Relaxed structures from a DFT study of the etch step CCl4(g) → CCl3 (near the surface, with no covalent bond to it) + Cl (on 1 Ti), with the surface's Ti-O and Ti-O parted, where the CCl3 is held as a cation (CCl4 breaking its C-Cl bond) on bare anatase TiO2(001)

They can include metastable forms and reference structures, such as a clean host or a free molecule. Learned potentials proposed many of the starting structures, and made any amorphous part.

A slab (CCl4O72Ti36), relaxed in r2SCAN+rVV10 with the first 54 atoms held:
113
Lattice="11.3252 0 0 0 11.3252 0 0 0 25" pbc="T T F"
O 3.769 2.027 6
O 7.544 2.027 6
O 11.319 2.027 6
O 3.769 5.802 6
O 7.544 5.802 6
O 11.319 5.802 6
O 3.769 9.577 6
O 7.544 9.577 6
O 11.319 9.577 6
Ti 3.769 3.681 6.552
Ti 7.544 3.681 6.552
Ti 11.319 3.681 6.552
Ti 3.769 7.456 6.552
Ti 7.544 7.456 6.552
Ti 11.319 7.456 6.552
Ti 3.769 11.231 6.552
Ti 7.544 11.231 6.552
Ti 11.319 11.231 6.552
O 1.882 0.134 6.915
O 5.657 0.134 6.915
O 9.432 0.134 6.915
O 1.882 3.909 6.915
O 5.657 3.909 6.915
O 9.432 3.909 6.915
O 1.882 7.684 6.915
O 5.657 7.684 6.915
O 9.432 7.684 6.915
O 3.769 3.637 8.476
O 7.544 3.637 8.476
O 11.319 3.637 8.476
O 3.769 7.412 8.476
O 7.544 7.412 8.476
O 11.319 7.412 8.476
O 3.769 11.187 8.476
O 7.544 11.187 8.476
O 11.319 11.187 8.476
Ti 1.881 3.761 8.87
Ti 5.657 3.761 8.87
Ti 9.432 3.761 8.87
Ti 1.881 7.536 8.87
Ti 5.657 7.536 8.87
Ti 9.432 7.536 8.87
Ti 1.881 11.311 8.87
Ti 5.657 11.311 8.87
Ti 9.432 11.311 8.87
O 1.881 1.839 9.29
O 5.657 1.839 9.29
O 9.432 1.839 9.29
O 1.881 5.614 9.29
O 5.657 5.614 9.29
O 9.432 5.614 9.29
O 1.881 9.389 9.29
O 5.657 9.389 9.29
O 9.432 9.389 9.29
O 1.906 7.504 10.849
O 9.412 7.504 10.85
O 1.873 3.725 10.861
O 5.659 3.72 10.857
O 9.445 3.725 10.861
O 5.658 7.502 10.858
O 1.875 11.277 10.86
O 5.658 11.281 10.857
O 9.441 11.277 10.859
Ti 1.869 1.878 11.279
Ti 5.658 1.875 11.282
Ti 9.446 1.877 11.28
Ti 5.659 5.649 11.273
Ti 1.882 5.652 11.275
Ti 9.438 5.651 11.276
Ti 1.89 9.421 11.27
Ti 5.659 9.426 11.272
Ti 9.428 9.421 11.27
O 3.762 1.752 11.682
O 7.553 1.751 11.683
O 11.32 1.752 11.678
O 3.778 5.505 11.662
O 7.541 5.505 11.663
O 11.322 5.566 11.654
O 3.773 9.304 11.665
O 7.543 9.303 11.664
O 11.321 9.266 11.659
O 5.658 2.013 13.24
O 1.901 5.844 13.211
O 5.66 5.797 13.232
O 9.418 5.838 13.213
O 1.885 9.545 13.225
O 9.432 9.548 13.226
O 5.658 9.586 13.227
O 1.863 2.011 13.256
O 9.452 2.007 13.255
Ti 11.321 1.718 13.627
Ti 3.765 1.794 13.599
Ti 7.551 1.792 13.599
Ti 3.771 5.566 13.583
Ti 7.547 5.563 13.583
Ti 11.323 5.672 13.594
Ti 3.775 9.345 13.591
Ti 7.541 9.343 13.589
Ti 11.321 9.325 13.571
O -0.001 0.037 14.058
O 3.759 3.911 14.139
O 7.557 3.908 14.139
O 3.76 0.14 14.16
O 7.55 0.137 14.161
O 0.005 4.058 14.184
O 3.787 7.699 14.152
O 7.531 7.698 14.152
O 11.321 7.683 14.195
Cl 11.236 2.341 16.217
Cl 9.57 0.026 16.787
Cl 1.127 11.146 17.073
C 11.044 0.86 17.262
Cl 10.924 1.422 18.932

A slab (CCl4O72Ti36), relaxed in r2SCAN+rVV10 with the first 54 atoms held:
113
Lattice="11.3252 0 0 0 11.3252 0 0 0 25" pbc="T T F"
O 3.769 2.027 6
O 7.544 2.027 6
O 11.319 2.027 6
O 3.769 5.802 6
O 7.544 5.802 6
O 11.319 5.802 6
O 3.769 9.577 6
O 7.544 9.577 6
O 11.319 9.577 6
Ti 3.769 3.681 6.552
Ti 7.544 3.681 6.552
Ti 11.319 3.681 6.552
Ti 3.769 7.456 6.552
Ti 7.544 7.456 6.552
Ti 11.319 7.456 6.552
Ti 3.769 11.231 6.552
Ti 7.544 11.231 6.552
Ti 11.319 11.231 6.552
O 1.882 0.134 6.915
O 5.657 0.134 6.915
O 9.432 0.134 6.915
O 1.882 3.909 6.915
O 5.657 3.909 6.915
O 9.432 3.909 6.915
O 1.882 7.684 6.915
O 5.657 7.684 6.915
O 9.432 7.684 6.915
O 3.769 3.637 8.476
O 7.544 3.637 8.476
O 11.319 3.637 8.476
O 3.769 7.412 8.476
O 7.544 7.412 8.476
O 11.319 7.412 8.476
O 3.769 11.187 8.476
O 7.544 11.187 8.476
O 11.319 11.187 8.476
Ti 1.881 3.761 8.87
Ti 5.657 3.761 8.87
Ti 9.432 3.761 8.87
Ti 1.881 7.536 8.87
Ti 5.657 7.536 8.87
Ti 9.432 7.536 8.87
Ti 1.881 11.311 8.87
Ti 5.657 11.311 8.87
Ti 9.432 11.311 8.87
O 1.881 1.839 9.29
O 5.657 1.839 9.29
O 9.432 1.839 9.29
O 1.881 5.614 9.29
O 5.657 5.614 9.29
O 9.432 5.614 9.29
O 1.881 9.389 9.29
O 5.657 9.389 9.29
O 9.432 9.389 9.29
O 1.88 3.725 10.86
O 5.656 3.723 10.859
O 9.442 3.722 10.859
O 1.879 7.503 10.851
O 5.672 7.503 10.854
O 9.422 7.503 10.853
O 1.887 11.277 10.859
O 5.658 11.279 10.858
O 9.438 11.279 10.858
Ti 1.889 1.875 11.279
Ti 5.657 1.877 11.281
Ti 9.445 1.877 11.283
Ti 1.881 5.65 11.275
Ti 5.656 5.651 11.274
Ti 9.431 5.652 11.273
Ti 1.883 9.42 11.27
Ti 5.662 9.424 11.272
Ti 9.429 9.426 11.271
O 0.002 1.746 11.688
O 3.775 1.755 11.681
O 7.551 1.753 11.682
O 3.771 5.538 11.654
O 7.545 5.505 11.663
O 11.315 5.537 11.66
O 3.772 9.284 11.659
O 7.547 9.304 11.666
O 11.318 9.289 11.661
O 1.89 2.007 13.241
O 1.879 5.824 13.217
O 5.664 5.814 13.223
O 9.422 5.822 13.222
O 1.88 9.549 13.225
O 5.66 9.563 13.225
O 9.432 9.566 13.227
O 5.655 2.009 13.252
O 9.448 2.013 13.251
Ti 0.008 1.762 13.617
Ti 3.775 1.76 13.611
Ti 7.553 1.792 13.599
Ti 3.769 5.597 13.584
Ti 7.543 5.566 13.585
Ti 11.315 5.615 13.587
Ti 3.772 9.333 13.578
Ti 7.545 9.343 13.594
Ti 11.317 9.336 13.579
O 3.766 0.081 14.086
O 11.319 0.095 14.121
O 7.546 3.913 14.147
O 3.767 3.953 14.124
O 7.549 0.14 14.159
O 11.301 3.972 14.157
O 3.772 7.689 14.167
O 7.544 7.695 14.151
O 11.315 7.687 14.166
Cl 1.095 2.625 16.309
Cl 3.885 1.966 16.687
Cl 1.867 11.215 16.965
C 2.22 1.589 17.23
Cl 2.094 1.979 18.949

A slab (CCl4O72Ti36), relaxed in r2SCAN+rVV10 with the first 54 atoms held:
113
Lattice="11.3252 0 0 0 11.3252 0 0 0 25" pbc="T T F"
O 3.769 2.027 6
O 7.544 2.027 6
O 11.319 2.027 6
O 3.769 5.802 6
O 7.544 5.802 6
O 11.319 5.802 6
O 3.769 9.577 6
O 7.544 9.577 6
O 11.319 9.577 6
Ti 3.769 3.681 6.552
Ti 7.544 3.681 6.552
Ti 11.319 3.681 6.552
Ti 3.769 7.456 6.552
Ti 7.544 7.456 6.552
Ti 11.319 7.456 6.552
Ti 3.769 11.231 6.552
Ti 7.544 11.231 6.552
Ti 11.319 11.231 6.552
O 1.882 0.134 6.915
O 5.657 0.134 6.915
O 9.432 0.134 6.915
O 1.882 3.909 6.915
O 5.657 3.909 6.915
O 9.432 3.909 6.915
O 1.882 7.684 6.915
O 5.657 7.684 6.915
O 9.432 7.684 6.915
O 3.769 3.637 8.476
O 7.544 3.637 8.476
O 11.319 3.637 8.476
O 3.769 7.412 8.476
O 7.544 7.412 8.476
O 11.319 7.412 8.476
O 3.769 11.187 8.476
O 7.544 11.187 8.476
O 11.319 11.187 8.476
Ti 1.881 3.761 8.87
Ti 5.657 3.761 8.87
Ti 9.432 3.761 8.87
Ti 1.881 7.536 8.87
Ti 5.657 7.536 8.87
Ti 9.432 7.536 8.87
Ti 1.881 11.311 8.87
Ti 5.657 11.311 8.87
Ti 9.432 11.311 8.87
O 1.881 1.839 9.29
O 5.657 1.839 9.29
O 9.432 1.839 9.29
O 1.881 5.614 9.29
O 5.657 5.614 9.29
O 9.432 5.614 9.29
O 1.881 9.389 9.29
O 5.657 9.389 9.29
O 9.432 9.389 9.29
O 1.906 7.504 10.849
O 9.412 7.504 10.85
O 1.873 3.725 10.861
O 5.659 3.72 10.857
O 9.444 3.725 10.862
O 5.658 7.502 10.858
O 1.875 11.277 10.86
O 5.658 11.281 10.857
O 9.441 11.277 10.859
Ti 1.869 1.878 11.279
Ti 5.657 1.875 11.282
Ti 9.446 1.877 11.28
Ti 5.659 5.649 11.273
Ti 1.882 5.652 11.275
Ti 9.438 5.651 11.276
Ti 1.89 9.421 11.27
Ti 5.658 9.426 11.272
Ti 9.428 9.421 11.27
O 3.762 1.752 11.682
O 7.553 1.751 11.683
O 11.32 1.753 11.678
O 3.778 5.505 11.662
O 7.541 5.505 11.663
O 11.322 5.565 11.654
O 3.773 9.304 11.665
O 7.543 9.303 11.664
O 11.32 9.266 11.659
O 5.658 2.013 13.24
O 1.901 5.843 13.211
O 5.659 5.797 13.232
O 9.418 5.838 13.213
O 1.884 9.546 13.225
O 9.431 9.548 13.226
O 5.658 9.586 13.227
O 1.863 2.011 13.256
O 9.452 2.007 13.255
Ti 11.321 1.718 13.627
Ti 3.765 1.794 13.599
Ti 7.551 1.792 13.599
Ti 3.771 5.566 13.583
Ti 7.547 5.563 13.583
Ti 11.323 5.672 13.594
Ti 3.774 9.345 13.591
Ti 7.541 9.344 13.589
Ti 11.321 9.325 13.571
O 11.324 0.037 14.057
O 3.759 3.911 14.139
O 7.557 3.908 14.139
O 3.76 0.14 14.16
O 7.55 0.137 14.161
O 0.005 4.058 14.184
O 3.786 7.699 14.152
O 7.531 7.699 14.152
O 11.32 7.683 14.195
Cl 11.236 2.34 16.217
Cl 9.578 0.021 16.79
Cl 1.136 11.148 17.069
C 11.05 0.858 17.261
Cl 10.933 1.42 18.932

A slab (CCl4O72Ti36), relaxed in r2SCAN+rVV10 with the first 54 atoms held:
113
Lattice="11.3252 0 0 0 11.3252 0 0 0 25" pbc="T T F"
O 3.769 2.027 6
O 7.544 2.027 6
O 11.319 2.027 6
O 3.769 5.802 6
O 7.544 5.802 6
O 11.319 5.802 6
O 3.769 9.577 6
O 7.544 9.577 6
O 11.319 9.577 6
Ti 3.769 3.681 6.552
Ti 7.544 3.681 6.552
Ti 11.319 3.681 6.552
Ti 3.769 7.456 6.552
Ti 7.544 7.456 6.552
Ti 11.319 7.456 6.552
Ti 3.769 11.231 6.552
Ti 7.544 11.231 6.552
Ti 11.319 11.231 6.552
O 1.882 0.134 6.915
O 5.657 0.134 6.915
O 9.432 0.134 6.915
O 1.882 3.909 6.915
O 5.657 3.909 6.915
O 9.432 3.909 6.915
O 1.882 7.684 6.915
O 5.657 7.684 6.915
O 9.432 7.684 6.915
O 3.769 3.637 8.476
O 7.544 3.637 8.476
O 11.319 3.637 8.476
O 3.769 7.412 8.476
O 7.544 7.412 8.476
O 11.319 7.412 8.476
O 3.769 11.187 8.476
O 7.544 11.187 8.476
O 11.319 11.187 8.476
Ti 1.881 3.761 8.87
Ti 5.657 3.761 8.87
Ti 9.432 3.761 8.87
Ti 1.881 7.536 8.87
Ti 5.657 7.536 8.87
Ti 9.432 7.536 8.87
Ti 1.881 11.311 8.87
Ti 5.657 11.311 8.87
Ti 9.432 11.311 8.87
O 1.881 1.839 9.29
O 5.657 1.839 9.29
O 9.432 1.839 9.29
O 1.881 5.614 9.29
O 5.657 5.614 9.29
O 9.432 5.614 9.29
O 1.881 9.389 9.29
O 5.657 9.389 9.29
O 9.432 9.389 9.29
O 1.894 3.725 10.86
O 5.655 3.725 10.861
O 9.431 3.723 10.857
O 1.864 7.503 10.852
O 5.676 7.503 10.852
O 9.437 7.502 10.856
O 1.889 11.278 10.858
O 5.655 11.277 10.859
O 9.433 11.279 10.857
Ti 1.893 1.875 11.282
Ti 5.65 1.876 11.282
Ti 9.434 1.876 11.279
Ti 1.883 5.652 11.271
Ti 5.661 5.652 11.273
Ti 9.437 5.651 11.272
Ti 1.88 9.423 11.273
Ti 5.66 9.423 11.272
Ti 9.435 9.427 11.273
O 3.771 5.559 11.647
O 7.542 1.748 11.68
O 3.774 1.751 11.684
O 11.324 1.751 11.676
O 7.552 5.521 11.663
O 11.32 5.508 11.663
O 3.771 9.28 11.658
O 7.549 9.298 11.667
O 11.317 9.302 11.666
O 1.89 1.998 13.246
O 9.433 2.019 13.239
O 1.876 5.817 13.22
O 5.665 5.809 13.221
O 9.439 5.806 13.226
O 1.879 9.551 13.224
O 5.662 9.555 13.226
O 9.432 9.571 13.231
O 5.653 2.002 13.255
Ti 3.771 1.754 13.624
Ti 7.545 1.782 13.599
Ti 11.323 1.787 13.597
Ti 3.77 5.591 13.573
Ti 7.552 5.587 13.584
Ti 11.323 5.566 13.586
Ti 3.77 9.328 13.579
Ti 7.547 9.337 13.589
Ti 11.319 9.339 13.592
O 3.758 0.063 14.096
O 7.547 0.129 14.149
O 0.004 3.915 14.148
O 3.763 3.931 14.053
O 7.553 7.682 14.148
O 11.322 0.134 14.153
O 7.558 3.937 14.16
O 3.771 7.683 14.165
O 11.316 7.69 14.152
Cl 3.687 1.776 16.408
Cl 5.783 3.761 16.497
Cl 3.062 4.546 17.139
C 4.275 3.27 17.253
Cl 4.531 2.844 18.949

A slab (CCl4O72Ti36), relaxed in r2SCAN+rVV10 with the first 54 atoms held:
113
Lattice="11.3252 0 0 0 11.3252 0 0 0 25" pbc="T T F"
O 3.769 2.027 6
O 7.544 2.027 6
O 11.319 2.027 6
O 3.769 5.802 6
O 7.544 5.802 6
O 11.319 5.802 6
O 3.769 9.577 6
O 7.544 9.577 6
O 11.319 9.577 6
Ti 3.769 3.681 6.552
Ti 7.544 3.681 6.552
Ti 11.319 3.681 6.552
Ti 3.769 7.456 6.552
Ti 7.544 7.456 6.552
Ti 11.319 7.456 6.552
Ti 3.769 11.231 6.552
Ti 7.544 11.231 6.552
Ti 11.319 11.231 6.552
O 1.882 0.134 6.915
O 5.657 0.134 6.915
O 9.432 0.134 6.915
O 1.882 3.909 6.915
O 5.657 3.909 6.915
O 9.432 3.909 6.915
O 1.882 7.684 6.915
O 5.657 7.684 6.915
O 9.432 7.684 6.915
O 3.769 3.637 8.476
O 7.544 3.637 8.476
O 11.319 3.637 8.476
O 3.769 7.412 8.476
O 7.544 7.412 8.476
O 11.319 7.412 8.476
O 3.769 11.187 8.476
O 7.544 11.187 8.476
O 11.319 11.187 8.476
Ti 1.881 3.761 8.87
Ti 5.657 3.761 8.87
Ti 9.432 3.761 8.87
Ti 1.881 7.536 8.87
Ti 5.657 7.536 8.87
Ti 9.432 7.536 8.87
Ti 1.881 11.311 8.87
Ti 5.657 11.311 8.87
Ti 9.432 11.311 8.87
O 1.881 1.839 9.29
O 5.657 1.839 9.29
O 9.432 1.839 9.29
O 1.881 5.614 9.29
O 5.657 5.614 9.29
O 9.432 5.614 9.29
O 1.881 9.389 9.29
O 5.657 9.389 9.29
O 9.432 9.389 9.29
O 1.875 3.726 10.859
O 5.656 3.724 10.857
O 9.436 3.724 10.859
O 1.892 7.503 10.853
O 5.661 7.502 10.856
O 9.419 7.503 10.854
O 1.881 11.277 10.858
O 5.652 11.279 10.858
O 9.432 11.278 10.857
Ti 1.874 1.875 11.28
Ti 5.651 1.876 11.281
Ti 9.435 1.876 11.28
Ti 5.659 5.65 11.273
Ti 1.882 5.651 11.273
Ti 9.432 5.652 11.274
Ti 1.884 9.423 11.273
Ti 5.658 9.426 11.274
Ti 9.43 9.424 11.274
O 7.544 1.749 11.677
O 11.314 1.746 11.681
O 3.764 1.756 11.682
O 3.773 5.519 11.661
O 7.543 5.512 11.666
O 11.319 5.547 11.653
O 3.772 9.294 11.666
O 7.542 9.301 11.667
O 11.32 9.286 11.661
O 1.872 2.01 13.234
O 5.65 2.019 13.24
O 9.436 2.011 13.25
O 1.889 5.815 13.221
O 5.659 5.799 13.229
O 9.426 5.812 13.223
O 1.886 9.561 13.227
O 5.658 9.573 13.23
O 9.43 9.561 13.227
Ti 3.761 1.796 13.606
Ti 7.541 1.792 13.596
Ti 11.315 1.762 13.614
Ti 3.771 5.571 13.582
Ti 7.546 5.565 13.588
Ti 11.321 5.596 13.58
Ti 3.772 9.336 13.588
Ti 7.544 9.341 13.592
Ti 11.32 9.338 13.583
O 3.777 0.128 14.148
O 11.32 0.087 14.102
O 0 3.948 14.103
O 3.767 3.917 14.135
O 7.549 3.913 14.149
O 7.541 7.69 14.148
O 7.543 0.14 14.157
O 3.776 7.686 14.151
O 11.321 7.691 14.165
Cl 2.42 1.342 16.41
Cl 10.966 2.11 16.675
Cl 1.737 4.087 17.075
C 1.296 2.399 17.298
Cl 1.327 1.985 19.015
